N_O with added H near the a-SiO2/a-InGaZnO4 interface, at a depth of 6.5 Å in amorphous InGaZnO4 from interface 1; HSE06 hybrid DFT (remark: one site in one model; a metastable level; the glass itself may hold the carrier; this method missed its lab check); transition level above valence band of amorphous InGaZnO4 (+1/0) 0.99 eV